Simulation summary

| Compound | Space group | Case | Functional | Remark | Energy per atom referenced to the Cm-ordered phase with 20% unlike pairs [meV per atom] |
|---|---|---|---|---|---|
| V2WO8 | P1 | P1 order with 30% unlike pairs | HSE06 | doubtful: it includes the strain energy of another functional's geometry | 20.19 |